Simulation summary

When Ca on the W site (Ca_W) in 2H-tungsten diselenide is calculated with HSE06 (remark: a charge may not be stable; a further charge may be stable), the lowest stable net charge is -2 e.
We ran DD-RSH-CAM on P in an interstitial position (P_i) in Al8SbAs7 (F-43m) (an ordered alloy) (remark: a lower state may be missing; a further charge may be stable; this method missed its lab check) and found that its lowest stable net charge is -1 e.